## Sr<sub>3</sub>In<sub>3</sub>Sn (C2/m, No. 12)
r2SCAN results
(ρλ)_max (worst transport axis): 137 ×10⁻¹⁶ Ω m²

## ZrNbO<sub>4</sub> (I4<sub>1</sub>md, No. 109)
r2SCAN results
(ρλ)_max (worst transport axis): 47.2 ×10⁻¹⁶ Ω m²
current spin polarisation P: 100 %